Computed values

Measurements on ZnIn2S4 (R3m) find a = 3.873, c = 37.067 Å (polytype IIIa) and a density of 4.38 g/cm³ ((III)a layered polytype). Calculations on rhombohedral ZnIn2S4 (R3m) with PBE+D3(BJ) yield a lattice constant a of 3.883 Å, a unit-cell edge length c of 36.50 Å, a volumetric mass density of 4.423 g/cm3, a mean nearest-neighbour distance of 2.445 Å and a mean layer spacing of 12.17 Å.

Calculations on GeSiCSn (P3m1) with DFT (PBEsol) yield a lattice constant a of 3.708 Å, a unit-cell edge length c of 6.182 Å, a volumetric mass density of 5.221 g/cm3, a mean nearest-neighbour distance of 2.103 Å and a shortest interatomic distance d_min of 1.909 Å.

With DFT (r2SCAN), we obtain for YSc4N5 (C2/m) a lattice constant a of 10.77 Å, a unit cell dimension b of 3.246 Å and a unit-cell edge length c of 7.967 Å.

With r²SCAN+D3(BJ), we obtain for P substituting for S in TaMoSSe3 (P3m1) (1 in 4) a lattice constant a of 3.353 Å, a unit-cell edge length c of 12.75 Å, a ⟨dNN⟩ (dopant site, 3-fold coordination) of 2.431 Å and a per-atom volume change ΔV/V0 of 0.269 %.

Experiment gives TiCo (Pm-3m) a = 2.993 Å (B2). Calculations on CsCl-type TiCo with DFT (PBE) yield a lattice constant a of 2.985 Å, a volumetric mass density of 6.667 g/cm3, a mean nearest-neighbour distance of 2.585 Å and a mean Co–neighbor distance (8 nearest neighbors) of 2.585 Å.

With DFT (PBEsol), we obtain for MnFeNi6 (P4/mmm) (under -2% of biaxial strain in the (001) plane) a lattice constant a of 3.429 Å and a unit-cell edge length c of 7.159 Å.

With DFT-LDA, we obtain for a (10-10) film of GaAs (about 10 Å thick) a lattice constant a of 3.969 Å, a unit cell dimension b of 6.544 Å, a mean nearest-neighbour distance of 2.400 Å and a vertical height h between the lowest and highest atoms of 8.463 Å.

Calculations on Hf2TaS2Se4 (Cm) with PBE+D3(BJ) yield a lattice constant a of 18.58 Å, a unit cell dimension b of 3.569 Å, a unit-cell edge length c of 6.022 Å, a volumetric mass density of 7.634 g/cm3, a mean nearest-neighbour distance of 2.567 Å and a lattice angle β of the conventional cell of 90.44 deg.

With DFT (PBE), we obtain for ordered In0.5Al0.5N (Pmn2_1) a lattice constant a of 3.322 Å, a unit cell dimension b of 5.891 Å and a unit-cell edge length c of 5.338 Å.

Calculations on TiSiO4 (P2) with DFT (PBE) yield a lattice constant a of 5.920 Å, a unit cell dimension b of 5.409 Å and a unit-cell edge length c of 9.377 Å.

Calculations on ordered InSb0.25P0.75 (P-43m) with DFT (PBE) yield a lattice constant a of 6.131 Å, a volumetric mass density of 4.857 g/cm3, a mean nearest-neighbour distance of 2.636 Å and a mean In–neighbor distance (4 nearest neighbors) of 2.657 Å.

Calculations on Nb2AlN3 (C2/m) with DFT (PBEsol) yield a lattice constant a of 10.36 Å, a unit cell dimension b of 2.945 Å, a unit-cell edge length c of 8.552 Å, a volumetric mass density of 7.200 g/cm3, a mean nearest-neighbour distance of 2.066 Å and a lattice angle β of the conventional cell of 115.7 deg.